Computed values

r2SCAN+U predicts that Mn2OF2 (P1) has a dNN(Mn–O) of 2.02 Å and a dNN(Mn–F) of 2.08 Å.

r²SCAN predicts that L12 Pd3Pt (Pm-3m) has a shortest Pd–Pd distance of 2.77 Å and a dNN(Pd–Pt) of 2.77 Å.

r²SCAN predicts that tetragonal MoFe4 (No. 139) has a shortest Fe–Fe distance of 2.48 Å and a dNN(Mo–Fe) of 2.59 Å.

r²SCAN predicts that tetragonal Ca5As3F (No. 140) has a dNN(Ca–F) of 2.29 Å and a dNN(Ca–As) of 2.85 Å.

r2SCAN+rVV10 gives HgGaAlTe2Se2 (C2) a dNN(Al–Se) of 2.41 Å, a dNN(Ga–Se) of 2.43 Å, a dNN(Ga–Te) of 2.62 Å and a dNN(Hg–Se) of 2.73 Å.

r2SCAN+U gives triclinic CsSn2MoF8 (No. 2) a dNN(Sn–F) of 2.00 Å, a dNN(Mo–F) of 2.07 Å and a dNN(Cs–F) of 2.93 Å.

r²SCAN predicts that triclinic Eu5Si3O12F (No. 2) has a dNN(Si–O) of 1.62 Å, a dNN(Eu–O) of 2.35 Å and a dNN(Eu–F) of 2.39 Å.

r2SCAN+rVV10 predicts that tetragonal Cd2GeTe4 (No. 82) has a dNN(Ge–Te) of 2.61 Å and a dNN(Cd–Te) of 2.82 Å.

r²SCAN predicts that tetragonal K2OsO2(OH)4 (No. 139) has a dNN(O–H) of 0.96 Å, a dNN(Os–O) of 1.77 Å and a dNN(K–O) of 2.84 Å.

r²SCAN gives orthorhombic TlCuNpS3 (No. 63) a dNN(Cu–S) of 2.29 Å, a dNN(Np–S) of 2.71 Å and a dNN(Tl–S) of 3.27 Å.

r²SCAN predicts that tetragonal Sr4Au3Bi (No. 139) has a dNN(Sr–Au) of 3.30 Å and a dNN(Sr–Bi) of 3.41 Å.

r2SCAN+rVV10 predicts that monoclinic Li3DyHo2Te6 (No. 12) has a dNN(Li–Te) of 3.01 Å, a dNN(Ho–Te) of 3.05 Å and a dNN(Dy–Te) of 3.06 Å.